## tetragonal ScZr₂InC (space group P4/mmm)
r2SCAN results
interband contribution to ε2 at 3 eV: 17
interband contribution to ε2 at 5 eV: 8.2

## Hf3Ti (space group Pmm2)
r2SCAN results
interband contribution to ε2 at 0.5 eV: 18
interband contribution to ε2 at 0.75 eV: 39
interband contribution to ε2 at 1 eV: 40
interband contribution to ε2 at 1.25 eV: 32
interband contribution to ε2 at 1.5 eV: 28
interband contribution to ε2 at 2 eV: 29

## tetragonal CeCuGa₃ (space group I4mm)
r2SCAN results
interband contribution to ε2 at 0.5 eV: 74
interband contribution to ε2 at 0.75 eV: 52
interband contribution to ε2 at 1 eV: 38
interband contribution to ε2 at 1.25 eV: 27
interband contribution to ε2 at 1.5 eV: 24
interband contribution to ε2 at 2 eV: 23

## tetragonal Ti₂MoRh (space group P4/mmm)
r2SCAN results
interband contribution to ε2 at 0.5 eV: 74
interband contribution to ε2 at 0.75 eV: 62
interband contribution to ε2 at 1 eV: 51
interband contribution to ε2 at 1.25 eV: 42
interband contribution to ε2 at 1.5 eV: 36
interband contribution to ε2 at 2 eV: 27

## hexagonal ScCu₆Ga₄ (space group P-6m2)
r2SCAN results
interband contribution to ε2 at 0.5 eV: 106
interband contribution to ε2 at 0.75 eV: 53
interband contribution to ε2 at 1 eV: 30
interband contribution to ε2 at 1.25 eV: 32
interband contribution to ε2 at 1.5 eV: 23
interband contribution to ε2 at 2 eV: 21

## hexagonal AgTaS₂ (space group P6₃/mmc)
r2SCAN results
interband contribution to ε2 at 3 eV: 5.4
interband contribution to ε2 at 5 eV: 6.5

## tetragonal YScSb₂ (space group P4/mmm)
r2SCAN+rVV10 results
interband contribution to ε2 at 0.5 eV: 3.6
interband contribution to ε2 at 0.75 eV: 1.7
interband contribution to ε2 at 1 eV: 14
interband contribution to ε2 at 1.25 eV: 17
interband contribution to ε2 at 1.5 eV: 16
interband contribution to ε2 at 2 eV: 14

## orthorhombic Y₆RhZn₅ (space group Cmmm)
r2SCAN results
interband contribution to ε2 at 0.5 eV: 56
interband contribution to ε2 at 0.75 eV: 35
interband contribution to ε2 at 1 eV: 29
interband contribution to ε2 at 1.25 eV: 22
interband contribution to ε2 at 1.5 eV: 16
interband contribution to ε2 at 2 eV: 13

## orthorhombic Zr₂TaRu (space group Imm2)
r2SCAN results
interband contribution to ε2 at 0.5 eV: 68
interband contribution to ε2 at 0.75 eV: 32
interband contribution to ε2 at 1 eV: 34
interband contribution to ε2 at 1.25 eV: 42
interband contribution to ε2 at 1.5 eV: 36
interband contribution to ε2 at 2 eV: 30

## orthorhombic Nb₄Rh₅Ga (space group Pmmm)
r2SCAN results
interband contribution to ε2 at 3 eV: 19
interband contribution to ε2 at 5 eV: 14

## orthorhombic Pt₂Si₃ (space group Pnma)
r2SCAN results
interband contribution to ε2 at 0.5 eV: 34
interband contribution to ε2 at 0.75 eV: 28
interband contribution to ε2 at 1 eV: 22
interband contribution to ε2 at 1.25 eV: 19
interband contribution to ε2 at 1.5 eV: 19
interband contribution to ε2 at 2 eV: 18

## CsCl-type RhGa
r2SCAN results
interband contribution to ε2 at 0.5 eV: 8.4
interband contribution to ε2 at 0.75 eV: 16
interband contribution to ε2 at 1 eV: 20
interband contribution to ε2 at 1.25 eV: 19
interband contribution to ε2 at 1.5 eV: 17
interband contribution to ε2 at 2 eV: 13

## tetragonal MgIn₄Ga₄ (space group I4/mmm)
r2SCAN results
interband contribution to ε2 at 3 eV: 4.9
interband contribution to ε2 at 5 eV: 1.0

## MnFe2Ru (space group F-43m)
r2SCAN results
interband contribution to ε2 at 3 eV: 20
interband contribution to ε2 at 5 eV: 8.3

## Zr5MoRu4 (space group P4/mmm)
r2SCAN results
interband contribution to ε2 at 0.5 eV: 51
interband contribution to ε2 at 0.75 eV: 33
interband contribution to ε2 at 1 eV: 23
interband contribution to ε2 at 1.25 eV: 25
interband contribution to ε2 at 1.5 eV: 30
interband contribution to ε2 at 2 eV: 24

## Ni4Ga3Si (space group R3)
r2SCAN results
interband contribution to ε2 at 3 eV: 15
interband contribution to ε2 at 5 eV: 12